Simulation summary

GGA-PBEsol gives NbP in I4_1md, No. 109 (biaxially strained by -3% in the (110) plane) a strain energy E_s of 44.51 meV per atom and a direction-averaged in-plane stress σ_ip (positive for tension) of -15.98 GPa.
SCAN predicts that PbMgS2 in P-6m2 (remark: doubtful) has a mean density of states in a window of roughly ±0.2 eV centred on E_F of 0.117 states/eV per atom.